- ordered Ag$_3$In$_{0.5}$Al$_{0.5}$ (R-3), neutral indium on the aluminum site ($\mathrm{In_{Al}}$), pure-element reservoirs, 32-atom supercell: HSE06 (remark: doubtful: it includes the strain energy of another functional's geometry) formation enthalpy -0.17 eV
- ZnScY$_2$ (P4mm), neutral zinc interstitial ($\mathrm{Zn_{i}}$), pure-element reservoirs, 32-atom supercell: N12 (remark: doubtful: it includes the strain energy of another functional's geometry) formation enthalpy 0.86 eV
- AlGa$_5$As$_3$Sb$_3$ (Cm), neutral fluorine interstitial ($\mathrm{F_{i}}$), pure-element reservoirs, 36-atom supercell: HSE06 (remark: doubtful: it includes the strain energy of another functional's geometry) formation enthalpy -2.27 eV
- Au$_5$Pd$_5$Sc$_2$ (C2/m), neutral gold vacancy ($\mathrm{V_{Au}}$) (next to 2 Au, 8 Pd and 2 Sc), pure-element reservoirs, 36-atom supercell: HSE06 (remark: doubtful: it includes the strain energy of another functional's geometry) formation enthalpy 1.59 eV
- Nb8Pd (I4/mmm), neutral Pd-on-Nb antisite (8-fold site), 27-atom cell, Pd-rich: r2SCAN formation enthalpy -0.24 eV
- Cd2SnO4 (Pbam), neutral Al interstitial, 28-atom cell, from the pure elements: r2SCAN formation enthalpy 1.25 eV
- Zn$_5$Ir$_6$Ge (Cmmm), neutral germanium on the zinc site ($\mathrm{Ge_{Zn}}$) (site 3 of 3), pure-element reservoirs, 36-atom supercell: r2SCAN+SOC (remark: doubtful: it includes the strain energy of another functional's geometry) formation enthalpy -0.44 eV
- CuGaAl (P4/nmm), neutral Cu-on-Al antisite, 24-atom cell, from the pure elements: HSE06 (remark: doubtful: it includes the strain energy of another functional's geometry) formation enthalpy 0.70 eV
- Al$_2$RhRu$_3$Ti$_2$ (Pmm2), neutral ruthenium vacancy ($\mathrm{V_{Ru}}$) (next to 2 Al and 6 Ti), pure-element reservoirs, 32-atom supercell: r2SCAN+rVV10 formation enthalpy 2.92 eV
- Ga$_2$AgPt$_2$ (P4/mbm), neutral platinum vacancy ($\mathrm{V_{Pt}}$), pure-element reservoirs, 30-atom supercell: rev-vdW-DF2 (remark: doubtful: it includes the strain energy of another functional's geometry) formation enthalpy 1.30 eV
- Y8NSe3S3 (R-3m), neutral Y vacancy (5-fold site), 30-atom cell, from the pure elements: r2SCAN formation enthalpy 1.65 eV
- Sn$_8$Ge$_2$S$_9$Se (P1), neutral selenium on the sulfur site ($\mathrm{Se_{S}}$) (site 2 of 9), pure-element reservoirs, 40-atom supercell: MS-B86bl (remark: doubtful: it includes the strain energy of another functional's geometry) formation enthalpy 0.02 eV
- MoTa$_2$ZrS$_8$ (Pmm2), neutral molybdenum on the tantalum site ($\mathrm{Mo_{Ta}}$) (site 2 of 2), pure-element reservoirs, 24-atom supercell: PBEsol (remark: doubtful: it includes the strain energy of another functional's geometry) formation enthalpy 0.78 eV
- In$_2$AuPd$_5$ (I4/mmm), neutral palladium vacancy ($\mathrm{V_{Pd}}$) (next to 2 Au, 4 In and 6 Pd), pure-element reservoirs, 32-atom supercell: PET-OMat-S (machine-learned potential) formation enthalpy 1.13 eV
- Ti$_3$SiO$_8$ (Cm), neutral oxygen vacancy ($\mathrm{V_{O}}$) (site 6 of 8), pure-element reservoirs, 36-atom supercell: r2SCAN+rVV10 (remark: doubtful: it includes the strain energy of another functional's geometry) formation enthalpy 5.42 eV
- MgGa3 (I4/mmm), neutral Ga vacancy (site 1 of 2), 36-atom cell, Mg-rich: BEEF-vdW (remark: doubtful: it includes the strain energy of another functional's geometry) formation enthalpy 0.10 eV
- intermetallic TiMo$_{5}$IrAg (Pmm2), neutral Ag vacancy (V$_\text{Ag}$), 32-atom supercell, elemental reference states: r2SCAN formation enthalpy 1.45 eV
- osmium(IV) chloride (Cmmm), neutral chlorine vacancy ($\mathrm{V_{Cl}}$) (1-fold site), Os-rich case, periodic cell with 30 atoms: r2SCAN+D3(BJ)-ATM formation enthalpy 1.53 eV
- MoTa$_2$HfC$_4$ (I-4m2), neutral hafnium vacancy ($\mathrm{V_{Hf}}$), pure-element reservoirs, 32-atom supercell: rMS-RPBEl (remark: doubtful: it includes the strain energy of another functional's geometry) formation enthalpy 4.69 eV
- Cr$_2$Zr$_3$N$_5$ (C2/m), neutral zirconium vacancy ($\mathrm{V_{Zr}}$) (site 1 of 2), pure-element reservoirs, 30-atom supercell: PBEsol formation enthalpy 2.85 eV
- Pt$_2$ZrMg$_3$ (Pmc2$_1$), neutral magnesium on the platinum site ($\mathrm{Mg_{Pt}}$) (next to 5 Mg and 4 Zr), pure-element reservoirs, 24-atom supercell: PBEsol formation enthalpy 2.92 eV
- Si4Sn3Ge (P-43m), neutral Si-on-Ge antisite, 32-atom cell, from the pure elements: r2SCAN formation enthalpy 0.04 eV
- AlZnCuPd (P4mm), neutral aluminum on the palladium site ($\mathrm{Al_{Pd}}$), pure-element reservoirs, 32-atom supercell: optB88-vdW (remark: doubtful: it includes the strain energy of another functional's geometry) formation enthalpy 1.60 eV
- Ba$_2$SiSSe$_3$ (P2$_1$/m), neutral barium vacancy ($\mathrm{V_{Ba}}$) (11-fold site), pure-element reservoirs, 28-atom supercell: PBEsol+D3(BJ) (remark: doubtful: it includes the strain energy of another functional's geometry) formation enthalpy 7.19 eV
- CuNbMg$_{14}$ (P-6m2), neutral hydrogen interstitial ($\mathrm{H_{i}}$), pure-element reservoirs, 48-atom supercell: PET-OMat-S (machine-learned potential) formation enthalpy -0.39 eV
- AlCuAg$_2$Se$_4$ (I-4), neutral selenium on the silver site ($\mathrm{Se_{Ag}}$) (site 1 of 2), pure-element reservoirs, 32-atom supercell: r2SCAN+D3(BJ)-ATM (remark: doubtful: it includes the strain energy of another functional's geometry) formation enthalpy 1.00 eV
- Ni$_4$HfMg (F-43m), neutral nickel on the magnesium site ($\mathrm{Ni_{Mg}}$), pure-element reservoirs, 24-atom supercell: TPSS (remark: doubtful: it includes the strain energy of another functional's geometry) formation enthalpy -0.12 eV
- Sc10Ga3Bi3 (P-62m), neutral Bi-on-Ga antisite, 32-atom cell, from the pure elements: r2SCAN+SOC (remark: doubtful: it includes the strain energy of another functional's geometry) formation enthalpy -0.16 eV
- InCd$_2$CuSe$_4$ (Cm), neutral copper on the cadmium site ($\mathrm{Cu_{Cd}}$) (site 1 of 2), pure-element reservoirs, 32-atom supercell: PBEsol formation enthalpy 1.02 eV
- ordered Sn$_{0.5}$Ge$_{0.5}$ (R3m), neutral germanium vacancy ($\mathrm{V_{Ge}}$) (site 1 of 4), Sn-rich case, periodic cell with 32 atoms: r2SCAN formation enthalpy 1.91 eV
- Fe2Si3 (P-3m1), neutral Si vacancy (6-fold site), 30-atom cell, Si-rich: PBEsol formation enthalpy 2.48 eV
- AgGaTe2 (R3m), neutral Ga vacancy, 28-atom cell, from the pure elements: r2SCAN formation enthalpy 0.84 eV